Simulation summary

HSE06, as a correction to r2SCAN+rVV10 gives the (120) surface of Cd4OS3 (Pmn21) an ionisation energy by HSE06 of 6.71 eV and an electron affinity by HSE06 of 4.87 eV.
RPBE against the same mixture relaxed again predicts that Mo1 N1 Zr1 (P4/nmm, no. 129) (compare: mixture) has an energy in RPBE above the mixture of its competing phases of 22 meV per atom.
r2SCAN+U predicts that NbV3O8 (P2/m) has a shear modulus of 108 GPa and a Young's modulus of 277 GPa.
the study of a defect (r2SCAN+rVV10, along one configuration coordinate) gives Bi_Te in ordered MgTe0.5Se0.5 (R3m, no. 160) a width of the defect's emission band at half its height, at 300 K of 0.37 eV and a defect's Huang-Rhys factor of 15.5.
HSE06, on the structure from r2SCAN predicts that Cu3 O6 V1 (Cmc21, no. 36) has an electronic permittivity of 4.81.
r2SCAN+U gives Ge2 Mg1 Ni1 O6 (R3, no. 146) a largest atomic moment of 1.70 μB, a magnetisation of 0.00 T and a lead of parallel spins over the best other order of -2 meV per magnetic atom.
r²SCAN predicts that NaGd2CuS4 (Cmcm) has a formation energy of -1.83 eV/atom.
r²SCAN predicts that Al6 O1 Zr10 (P-31m, no. 162) has a magnetic moment of 0.00 μB/atom.
HSE predicts that Cu2 Se1 Sn1 Te3 Zn1 (Cm, no. 8) has a calculated band gap of 0.52 eV.
r2SCAN+rVV10 predicts that a (011)-oriented surface of Na2 Se3 Sn2 (P21/c, no. 14) has a surface energy of 0.38 J/m2.
r²SCAN predicts that a (13-2)-oriented surface of ditungsten trinitride (Cm, no. 8) has a surface energy of 2.61 J/m2.
r2SCAN+rVV10 gives zinc-blende BeS (F-43m) a formation energy of -1.24 eV/atom. In experiments on it, the formation enthalpy is -56 kcal/mol, or -1.21 eV/atom (zincblende, 298.15 K, solution calorimetry).
r2SCAN+rVV10 gives silver aluminum telluride (I-42d, no. 122) a density of 5.36 g/cm³, an energy above competing phases of -32 meV/atom and a cohesive energy of 3.38 eV/atom.
r²SCAN predicts that B1 N1 Ni1 Th1 (P4/nmm, no. 129) has a largest atomic moment of 0.34 μB, a magnetisation of 0.00 T, a size of the spin polarisation at Fermi level of 0.00 % and a lead of parallel spins over the best other order of -5 meV per magnetic atom.
r²SCAN predicts that the (213) surface of Sc16MgAl47 (I4/mmm) has a surface energy of 1.61 J/m2.
G0W0@r2SCAN gives As1 Ga1 S1 Zn1 (R3m, no. 160) a calculated band gap by G0W0 of 2.06 eV.